{"formula": "bare anatase TiO2(101)", "case": "surface Ti atom (bonded to 5 O, and to C of the adsorbate; 0.7 Å below the adsorbate-free surface's top heavy atom) beside intact adsorbed pyrrole, coverage 0.86 per nm²", "xc": "HSE06 ΔSCF on r2SCAN+rVV10 geometries", "remark": "its calibration, in a metal, may not carry over; less sure, as electrons probably drifted into a level that the hole pulls down; less sure for a transition metal in a compound", "Ti 2p3/2 core-level binding energy (CLBE, from the surface's pre-adsorption vacuum level, aligned to one measured peak) [eV]": 463.50}